Simulation summary

The recoil ejection of MgCl from the surface of initially bare MgO(100), then modified (O replaced by 2 Cl: 0.7 per nm²) (kick along the outward normal to the group MgCl as a whole with ligands that it shared with its neighbours, which has 4 Mg-O and 3 Cl-Mg bonds to the surface and whose Mg lies 2.45 Å below the highest atom, 1.41 nm² cell at 0 K) was studied in DFT (r2SCAN), where its mean length of its Mg-O bonds to the surface before the kick equals 2.06 angstrom, its mean length of its Cl-Mg bonds to the surface before the kick equals 2.55 angstrom, its Mg-Cl bond distance internal to the group, pre-kick equals 2.55 angstrom, its net Bader charge on the group before the kick equals 0.78 e, its QTAIM charge of the kicked Mg atom prior to the kick equals 1.67 e and its mean Bader charge ⟨q_Mg⟩ of its bonding partners before the recoil equals 1.67 e.